First-principles data

| formula | space group | case | method | remark | κph at T = 200 K [W m-1 K-1] | κph at T = 400 K [W m-1 K-1] | κph at T = 600 K [W m-1 K-1] |
|---|---|---|---|---|---|---|---|
| 4H-SiC | P63mc | Zr on C's site, 4H polytype, quasi-cubic (k) C site, charge +2, Zr relaxed off the site, no free-carrier scattering, 1e20 defects/cm³, averaged over directions | PBEsol (partly with r²SCAN force constants) + T-matrix and Boltzmann transport | the same calculation in r2SCAN missed its lab check on dopants that give free carriers; the defect's scattering is probably a little low; from a small supercell, whose images affect the defect strongly | 167 | 85.6 | 63.4 |
| 2H-aluminum nitride | - | Y_Al, uncharged defects at 1E20/cm3, mean over crystal directions | PBEsol (partly with r²SCAN force constants) + T-matrix and Boltzmann transport | the same calculation in r2SCAN missed its lab check | 167 | 98.3 | 70.7 |